[r²SCAN+rVV10] WO₃ with an amorphous structure, reaction W-O + H2S → W-SH + H-O of one molecule with one W-O bond, for one representative 1.81 Å W–O bond, attacked W coordinated by 4 O, leaving O by 2 W, W–O–W angle 124° (remark: a learned potential made the glass; its cells are open ones, with large voids; the attacked bond doesn't fully break): calculated gamma-point energy gap of the simulation cell at the TS geometry = 1.93 eV, calculated Γ-point band gap of the product supercell = 1.57 eV
[r²SCAN+rVV10] amorphous La2Hf2O7, reaction La-O + HF → La-F + H-O of one molecule with one La-O bond, at one 2.39 Å bond picked for a low transition state, with the attacked La bonded to 8 O, and the leaving O to 1 Hf and 2 La at angles of 100° and 115° to the bond (remark: a learned potential made the glass): calculated zone-center band gap of the bare supercell before adding the molecule = 4.20 eV
[PBE0-D3(BJ) on r²SCAN+rVV10 geometries] InGaZnO₄ with an amorphous structure, reaction In-O + HCl → In-Cl + H-O of one molecule with one In-O bond, one representative 2.09 Å In–O bond, attacked In bonded to 5 O, leaving O bonded to 1 Ga, 1 Zn and 1 In at 102° and 137° to the bond (remark: a learned potential made the glass; the molecule falls apart with no barrier; the attacked bond doesn't fully break): calculated Γ-point band gap of the product supercell = 3.02 eV
[PBE0-D3(BJ) on r²SCAN+rVV10 geometries] LaAlO₃ with an amorphous structure, reaction Al-O + H2S → Al-SH + H-O of one molecule with one Al-O bond, for one 1.78 Å bond taken as typical, with O (coordinated to 2 Al and 2 La, at 95°, 100° and 135° to the bond) displaced from the attacked Al (4-fold coordinated by O) (remark: a learned potential made the glass): calculated zone-center band gap of the bare supercell before adding the molecule = 5.87 eV
[r²SCAN+rVV10] amorphous Ga2O3, reaction Ga-O + NH3 → Ga-NH2 + H-O of one molecule with one Ga-O bond, at one 1.88 Å bond picked as typical, with the attacked Ga bonded to 4 O, and the leaving O to 3 Ga at angles of 123° and 136° to the bond (remark: a learned potential made the glass; the attacked bond doesn't fully break): calculated gamma-point energy gap of the simulation cell at the TS geometry = 2.36 eV, calculated Γ-point band gap of the product supercell = 2.42 eV
[PBE0-D3(BJ) on r²SCAN+rVV10 geometries] Y₂O₃ with an amorphous structure, reaction Y-O + HCl → Y-Cl + H-O of one molecule with one Y-O bond, for a single typical 2.23 Å bond, target Y 6-fold coordinated by O, leaving O 4-fold by Y at 104°, 110° and 115° to the bond (remark: a learned potential made the glass): calculated zone-center band gap of the bare supercell before adding the molecule = 5.96 eV
[PBE0-D3(BJ) on r²SCAN+rVV10 geometries] porous organosilicate glass (SiCOH) with a CH3:Si ratio of 2:3 (Si₂₇C₁₈O₄₅H₅₄ model), reaction Si-O + H2S → Si-SH + H-O of one molecule with one Si-O bond, at one 1.63 Å bond selected for a low product energy, attacked Si coordinated by 3 O and 1 C, leaving O by 2 Si, Si–O–Si angle 151° (remark: the glass is a bond-switching model): calculated zone-center band gap of the bare supercell before adding the molecule = 7.77 eV, calculated HOMO–LUMO gap of the reactant-complex cell at Γ = 6.29 eV, calculated gamma-point energy gap of the simulation cell at the TS geometry = 5.93 eV, calculated Γ-point band gap of the product supercell = 6.90 eV
[r²SCAN+rVV10] Ta₃N₅ with an amorphous structure, reaction Ta-N + HBr → Ta-Br + H-N of one molecule with one Ta-N bond, breaking one 2 Å bond, chosen for its low saddle-point energy, between an attacked Ta with 5 N ligands and a leaving N linking 3 Ta at 113° and 137° to the bond (remark: a learned potential made the glass; the molecule splits at another bond first; the attacked bond doesn't fully break): calculated Γ-point band gap of the product supercell = 1.59 eV
[r²SCAN+rVV10] PSG with a 1:8 P:Si atomic ratio (modeled as Si₃₂P₄O₇₄), reaction P-O + HBr → P-Br + H-O of one molecule with one P-O bond, one site chosen for a low-lying TS, d(P–O) = 1.6 Å, ∠P–O–P = 133°, 4 O on the attacked P, 2 P on the leaving O (remark: the glass is a bond-switching model; the highest of 2 saddles; a higher saddle may lie on the way): calculated gamma-point energy gap of the simulation cell at the TS geometry = 4.43 eV
[PBE0-D3(BJ) on r²SCAN+rVV10 geometries] fluorosilicate glass (SiOF) with 7% F (modelled as Si36F8O68), reaction Si-O + H2S → Si-SH + H-O of one molecule with one Si-O bond, at one 1.59 Å bond picked as typical, with the attacked Si bonded to 1 F and 3 O, and the leaving O to 2 Si at an angle of 153° to the bond (remark: the glass is a bond-switching model; the attacked bond doesn't fully break): calculated gamma-point energy gap of the simulation cell at the TS geometry = 6.50 eV, calculated Γ-point band gap of the product supercell = 6.54 eV